Computed values

According to DFT-r2SCAN, ClCs2F5NaV [I4mm, no. 107] has a total magnetic moment per atom of 0.2 Bohr magnetons per atom.
According to WC, Co5Mn2Pt [P4mm, no. 99] has a total magnetic moment per atom of 1.9 Bohr magnetons per atom.
At the DFT-PBEsol level, Cu4Ni2SiGeO10 [Cm] (remark: doubtful: two programs disagree under PBEsol) shows a near-Fermi-level density of states (DOS, window half-width ≈ 0.4 eV) of 0.317 states/eV per atom.
At the PET-OMat-S (machine-learned potential) level, Au2CaMgSi2 [P-3m1, no. 164] shows a bulk modulus B0 of 72 GPa.
According to PET-MAD-S 1.6 (machine-learned potential), SSn [P6_3mc, no. 186] (under 1.5 GPa pressure) has an enthalpy difference with respect to the B1 phase of 176.4 meV/atom.
According to MACE-MPA-0 (machine-learned potential), InNiPdSiSr [Pma2, no. 28] has a frequency of the lowest Γ-point optical mode (negative values denote imaginary frequencies) of 38.91 1/cm.
At the DFT-HSE06 level, Co16FeRu [C2/m, no. 12] (remark: doubtful: it includes the strain energy of another functional's geometry) shows a formation energy of -0.1 eV per atom.
At the DFT-r2SCAN level, TaSn [P63/mmc] shows a near-Fermi-level density of states (DOS, window half-width ≈ 0.2 eV) of 1.086 states/eV per atom.
According to MACE-MPA-0 (machine-learned potential), AsOYZn [P4/nmm, no. 129] has a G_Hill of 37.40 GPa, a polycrystalline Young's modulus (Hill) of 98.53 GPa, a c11 of 170.2 GPa, a c12 of 48.86 GPa, a c13 of 56.34 GPa and a c33 of 146.5 GPa.
At the DFT-r2SCAN level, AlCo2 [P6_3/mmc, no. 194] shows a total magnetic moment per atom of 1.0 Bohr magnetons per atom.
According to BEEF-vdW, Co2NiAl [Fm-3m] (-0.8% uniaxial strain along [111]) has a near-Fermi-level density of states (DOS, window half-width ≈ 0.2 eV) of 0.813 states/eV per atom, an average Fermi velocity of 2.576 10⁵ m/s, a spin polarisation of the electronic states near the Fermi level of -41.19 %, a maximum atom-resolved spin moment of 1.117 Bohr magnetons, an E_strained − E_unstrained of 0.875 meV/atom and a uniaxial normal stress (compression negative) of -2.869 GPa.
At the PET-OMat-S (machine-learned potential) level, AlMo4TiW2 [R3m, no. 160] (R3m-type order, 50% pairs of dissimilar atoms) shows a mean atomic volume of 16 Å³ per atom.